compound, case, functional, remark, result
"H/Si(110) surface, H-covered everywhere but the reaction site", "reaction Ge2H6(g) → Ge2H5* + H* (dissociative adsorption) at two bonded surface atoms (bare Si and bare Si), in-plane supercell area 1.25 nm²", HSE06-D3(BJ)//r2SCAN+rVV10 with a CCSD(T) cluster correction, r2SCAN+rVV10 missed its lab check on barriers, "ΔE‡ (from the adsorbed state) 0.58 eV; transition-state energy relative to the separated reactants 0.05 eV; ΔE‡_overall, largest rise from any state to a subsequent one 0.58 eV"
"amorphous-phase SiO2, θ(F) = 4.1 nm⁻²", "ligand transfer F* + HCl → Cl* + HF, which hands Cl to a top Si atom (originally bonded to 3 O and 1 F), 1.45 nm² slab cell", r2SCAN+rVV10, this method missed its lab check on barriers; one patch of a glass that a learned potential made, barrier height measured from the adsorbed state 1.86 eV; transition-state energy relative to the separated reactants 1.58 eV; reverse activation energy from the adsorbed products 1.34 eV; overall barrier including desorption (largest rise from any state to a later one) 1.86 eV